Simulation summary

ordered Mg$_{0.5}$Zn$_{0.5}$O (C2/m), (010) face, 6.0 Å thick film by PW91 → ionisation energy 4.60 eV
B$_2$NAs (C2/m), (010) face, 5.2 Å thick film by GGA-PBE → ionisation energy 5.23 eV
GeBiSbSe$_4$, neutral bismuth antisite on the antimony site (Bi$_{Sb}$) in a sheet, 28 atoms per supercell by r2SCAN meta-GGA (remark: doubtful) → ionisation energy 4.86 eV
t-ZrO$_2$, (100) face, 9.0 Å thick film by r2SCAN meta-GGA → ionisation energy 5.33 eV
SnZnSe2 (R3m), sheet, 3 layers by GGA-PBE (remark: doubtful) → ionisation energy 4.01 eV
MgGeP$_2$ (Pna2$_1$), (010) face, 4.1 Å thick film by r2SCAN meta-GGA → ionisation energy 5.96 eV
AlB$_3$P$_4$ (C2/m), two-dimensional crystal, 2 layers thick by rVV10 → ionisation energy 5.23 eV
hexagonal La$_2$O$_3$, (0001) face, 6.0 Å thick film by GGA-PBE → ionisation energy 5.58 eV
MoS$_2$, two-dimensional crystal by DFT-LDA → ionisation energy 6.15 eV
GeSiO4 (Pc), (010) surface, 15.3 Å film by PBE0@PBE → ionisation energy 8.43 eV
rh-In$_2$O$_3$, (0001) face, 7.3 Å thick film by GGA-PBE → ionisation energy 6.78 eV [measured: In2O3 (Ia-3): ionisation energy 8.15 eV]
fluorite-type BaCl$_2$, (111) face, 4.2 Å thick film by GGA-PBEsol → ionisation energy 7.03 eV
Ag$_2$S (Cmcm), (010) face, 6.9 Å thick film by GGA-PBEsol → ionisation energy 5.77 eV
MgSiN$_2$, thin (110)-oriented layer, roughly 10 angstroms thick, using the ordered phase's crystallographic axes, outermost magnesium atoms replaced by mercury by GGA-PBEsol → ionisation energy 5.67 eV
ordered In$_{0.5}$Ga$_{0.5}$Se (Pm), two-dimensional crystal, 2 layers thick by HSE06@PBE → ionisation energy 5.91 eV
Sn$_4$PbSe$_5$ (I4/mmm), (110) face, 6.0 Å thick film by GGA-PBEsol → ionisation energy 3.99 eV
ordered Mg$_{0.2}$Zn$_{0.8}$O (I4/mmm), (110) face, 4.3 Å thick film by r2SCAN meta-GGA → ionisation energy 5.10 eV
zinc-blende AlAs (F-43m), (110) surface, 8.1 Å film by GGA-PBE → ionisation energy 5.36 eV [measured: AlAs (F-43m): ionisation energy 6 eV]
CdTiCl6, Nb substituting for Ti in a sheet, 1 in 4 by DFT-LDA → ionisation energy 5.90 eV
GeSnSTe (Amm2), two-dimensional crystal, 2 layers thick by rev-vdW-DF2 (remark: doubtful) → ionisation energy 4.55 eV
HgCdSSe (R3m), (11-20) face, 4.3 Å thick film by GGA-PBE → ionisation energy 5.69 eV
PdPtTe$_4$ (P2$_1$/c), (001) face, 6.6 Å thick film by GGA-PBEsol → ionisation energy 4.85 eV
MgZn2O3 (Imm2), (010) surface, 9.8 Å film by HSE06 hybrid DFT → ionisation energy 7.11 eV
ordered AlP$_{0.5}$As$_{0.5}$ (P3m1), (11-20) face, 7.9 Å thick film by GGA-PBE → ionisation energy 5.67 eV
ordered Ga$_{0.5}$Al$_{0.5}$As (P3m1), (11-20) face, 8.0 Å thick film by HSE06 hybrid DFT → ionisation energy 5.78 eV
t-HfO$_2$, (100) face, 5.3 Å thick film by GGA-PBE → ionisation energy 4.71 eV
Bi$_2$Te$_3$ (R-3m), two-dimensional crystal, 3 layers thick by r²SCAN+D4 → ionisation energy 5.04 eV [measured: Bi2Te3 (R-3m): ionisation energy 5.3 eV (photoemission threshold)]
hexagonal diamond (C), (0001) face, H-passivated thin film, t = 8.3 Å by HSE06@PBE → ionisation energy 3.89 eV
ilmenite-type LiNbO3 (R-3), (0001) surface, 4.6 Å film by vdW-DF → ionisation energy 6.67 eV
SnHfO$_4$, thin (010)-oriented layer, t$_{film}$ ≈ 10 Å, surface ∥ parent {110}_tet by GGA-PBEsol → ionisation energy 7.00 eV
3C-SiC, (110) face, H-passivated thin film, t = 4.6 Å by HSE06@PBE → ionisation energy 5.86 eV
Pb$_4$S$_2$SeTe (R3m), (11-20) face, 11.0 Å thick film by GGA-PBE → ionisation energy 4.65 eV